Simulation summary

AsIn2P (space group P-4m2, no. 115); HSE06 with spin–orbit coupling; undoped electrical conductivity over relaxation time at 600 K 0.0012 ×10¹⁸ per Ω m s; undoped electrical conductivity over relaxation time at 900 K 0.031 ×10¹⁸ per Ω m s
Cd2Hg2MgTe5 (space group I-4m2, no. 119); r2SCAN with spin–orbit coupling (remark: The undoped crystal's own electrons and holes change the coefficient by 10 μV/K or more up to 10¹⁸ per cm³ at 600 K and up to 10¹⁹ at 900 K, and the second set's often at heavier doping and lower temperature too. Those values, of which some even have their sign reversed, hang on the gap, and on giving electrons and holes the same relaxation time. r2SCAN usually makes a gap too narrow. HSE06 gives these bands a gap of 0.77 eV); a-axis electrical conductivity per relaxation time σ/τ of the undoped material at 300 K 0.00014 ×10¹⁸ per Ω m s; a-axis electrical conductivity per relaxation time σ/τ of the undoped material at 600 K 0.036 ×10¹⁸ per Ω m s; a-axis electrical conductivity per relaxation time σ/τ of the undoped material at 900 K 0.27 ×10¹⁸ per Ω m s; σc/τ (undoped, 300 K) 0.00012 ×10¹⁸ per Ω m s; σc/τ (undoped, 600 K) 0.028 ×10¹⁸ per Ω m s; σc/τ (undoped, 900 K) 0.21 ×10¹⁸ per Ω m s
cubic antiperovskite Ca3NP; r2SCAN with spin–orbit coupling; undoped electrical conductivity over relaxation time at 600 K 9.5e-05 ×10¹⁸ per Ω m s; undoped electrical conductivity over relaxation time at 900 K 0.0069 ×10¹⁸ per Ω m s
cubic antiperovskite BiNSr3; r2SCAN with spin–orbit coupling (remark: The undoped crystal's own electrons and holes change the coefficient by 10 μV/K or more up to 10¹⁸ per cm³ at 600 K and up to 10¹⁹ at 900 K, and the second set's often at heavier doping and lower temperature too. Those values hang on the gap, and on giving electrons and holes the same relaxation time. r2SCAN usually makes a gap too narrow. HSE06 gives these bands a gap of 0.58 eV); undoped electrical conductivity over relaxation time at 300 K 0.0012 ×10¹⁸ per Ω m s; undoped electrical conductivity over relaxation time at 600 K 0.10 ×10¹⁸ per Ω m s; undoped electrical conductivity over relaxation time at 900 K 0.59 ×10¹⁸ per Ω m s
Cd2HgS3 (space group Cmc2_1, no. 36); HSE06 with spin–orbit coupling; a-axis electrical conductivity per relaxation time σ/τ of the undoped material at 900 K 0.00029 ×10¹⁸ per Ω m s; b-axis electrical conductivity per relaxation time σ/τ of the undoped material at 900 K 0.00029 ×10¹⁸ per Ω m s; σc/τ (undoped, 900 K) 0.00031 ×10¹⁸ per Ω m s
As3Ca (space group P-1, no. 2); r2SCAN with spin–orbit coupling (remark: The undoped crystal's own electrons and holes change the coefficient by 10 μV/K or more up to 10¹⁹ per cm³ at 300 K, up to 10²⁰ at 600 K and up to 10²⁰ at 900 K, and the second set's often at heavier doping and lower temperature too. Those values, of which some even have their sign reversed, hang on the overlap, and on giving electrons and holes the same relaxation time. r2SCAN can close a real gap); undoped σ/τ along the least conducting axis at 300 K 1.3 ×10¹⁸ per Ω m s; undoped σ/τ along the least conducting axis at 600 K 2.9 ×10¹⁸ per Ω m s; undoped σ/τ along the least conducting axis at 900 K 5.0 ×10¹⁸ per Ω m s
GeIrTe (space group P2_1/c, no. 14); r2SCAN with spin–orbit coupling (remark: The undoped crystal's own electrons and holes change the coefficient by 10 μV/K or more up to 10¹⁸ per cm³ at 900 K, and the second set's often at heavier doping and lower temperature too. Those values hang on the gap, and on giving electrons and holes the same relaxation time. r2SCAN usually makes a gap too narrow. HSE06 gives these bands a gap of 1.32 eV); undoped electrical conductivity over relaxation time at 600 K 0.00083 ×10¹⁸ per Ω m s; undoped electrical conductivity over relaxation time at 900 K 0.039 ×10¹⁸ per Ω m s
HfPd4Sb4Zr2 (space group I-42m, no. 121); r2SCAN with spin–orbit coupling (remark: The undoped crystal's own electrons and holes change the coefficient by 10 μV/K or more up to 10¹⁸ per cm³ at 600 K and up to 10¹⁹ at 900 K, and the second set's often at heavier doping and lower temperature too. Those values hang on the gap, and on giving electrons and holes the same relaxation time. HSE06 gives these bands a gap of 0.77 eV); a-axis electrical conductivity per relaxation time σ/τ of the undoped material at 600 K 0.010 ×10¹⁸ per Ω m s; a-axis electrical conductivity per relaxation time σ/τ of the undoped material at 900 K 0.19 ×10¹⁸ per Ω m s; σc/τ (undoped, 600 K) 0.0090 ×10¹⁸ per Ω m s; σc/τ (undoped, 900 K) 0.19 ×10¹⁸ per Ω m s